transition-state theory on optB88-vdW//r2SCAN+rVV10 gives the reaction Hf(NMe2)4 → Hf(NMe2)3* + NMe2* (Hf(NMe2)4 = tetrakis(dimethylamido)hafnium) at a full inhibitor layer of aniline (bound by aniline → C6H6N* + ½ H2; 2.7 per nm²), less one molecule per cell, on bare W(110) (1.48 nm² cell, gas at 10 Pa) (remark: not checked against measurements; from a constrained structure, not a true saddle; with estimated vibrations) a log10(k/s⁻¹) from the adsorbed state at 250 °C of -5.7.
r2SCAN+rVV10 gives the reaction O-H* + HfCpCl3 → O-HfCl3* + CpH (HfCpCl3 = trichloro(cyclopentadienyl)hafnium) at a full inhibitor layer of acetylacetone (enol) (bound by Hacac + OH* → C5H7O2* + H2O; 3.3 per nm²), less one molecule per cell, on amorphous HfO2 surface bearing 6.7 OH groups per nm² (simulation cell cross-section 1.19 nm²) (remark: one patch of a glass that a learned potential made) an interatomic distance between the reacting hydrogen and carbon atoms at the transition state of 1.36 Å, an interatomic distance between the reacting hafnium and oxygen atoms at the transition state of 2.13 Å, an interatomic distance between the reacting oxygen and hydrogen atoms at the transition state of 1.31 Å, a reacting hafnium–carbon distance at the transition state, shortest of 5 of 2.53 Å and a longest reacting Hf–C distance at the TS (of 5) of 3.93 Å.
transition-state theory on rev-vdW-DF2//r2SCAN+rVV10 gives MoF6 adsorbed on H-covered Ru(0001) (1 ML, fcc sites) (1.01 nm² slab cell, gas phase at 10 Pa) (remark: not checked against measurements; a structure isn't fully relaxed; another reaction may be faster) a log₁₀ of the equilibrium fractional surface coverage of the undissociated molecule at 250 °C, reactions excluded of -7.3.
transition-state theory on HSE06-D3(BJ)//r2SCAN+rVV10 gives (1-ethyl-1,4-cyclohexadiene)(ethylbenzene)ruthenium adsorbed on a full inhibitor layer of trimethoxy(propyl)silane (bound by Si(nPr)(OMe)3 + H* → SiC5H13O2* + CH4O; 2.8 per nm²) on amorphous SiO2 surface bearing 4.1 OH groups per nm² (1.45 nm² slab cell, gas phase at 10 Pa) (remark: not checked against measurements; one patch of a glass that a learned potential made; the slab has a lower form; with estimated vibrations) a log₁₀ of the equilibrium fractional surface coverage of the undissociated molecule at 250 °C, reactions excluded of -9.2.
rev-vdW-DF2//r2SCAN+rVV10 predicts that the reaction Mo(CO)6 → Mo(CO)5* + CO* at a full inhibitor layer of pyridine (bound by pyridine → C5H4N* + ½ H2; 4.5 per nm²), less one molecule per cell, on clean TiN(100) (simulation cell cross-section 1.78 nm²) (remark: not checked against measurements) has a TS energy relative to separated reactants of 0.91 eV, a ΔETS = ETS(with inhibitor) − ETS(without inhibitor), best site on each surface of 1.49 eV and an energy of the adsorbed products relative to the separated reactants of 0.02 eV.
transition-state theory on r2SCAN+rVV10 predicts that the reaction Ru(acac)2(CO)2 → Ru(acac)(CO)2* + acac* (Ru(acac)2(CO)2 = bis(acetylacetonato)dicarbonylruthenium) at a full inhibitor layer of aniline (bound by aniline → C6H6N* + ½ H2; 5.4 per nm²), less one molecule per cell, on bare Cu(111) surface (1.48 nm² slab cell, gas phase at 10 Pa) (remark: not checked against measurements; a higher saddle may lie on the way; a surface atom is drawn up, over an unknown barrier; an unconfirmed saddle; the inhibitors move aside, over an unknown barrier; with estimated vibrations) has a log10 of the pre-exponential factor for the reaction from the adsorbed state in s⁻¹ at 250 °C of 12.8 and a log10(k/s⁻¹) from the adsorbed state at 250 °C of -11.4.